Compound & System & Method & Remark & W 4f7/2 binding energy (referenced to the Fermi level, calibrated to one measured line) [eV] & W 4f7/2 chemical shift referenced to the substrate's own W 4f7/2 line [eV] \\
\hline
clean W(110) & surface W atom (bonded to 10 W, and to O of the adsorbate; 0.3 Å above the adsorbate-free surface's top heavy atom) beside the adsorbed product of the step MoOCl4 → MoOCl3* + Cl*, coverage = 0.88/nm2 & PBEsol ΔSCF on r2SCAN+rVV10 geometries & its lab check passed, but had no case like this; not fully relaxed in its magnetic state; the product may have lower forms & 31.72 & 0.32 \\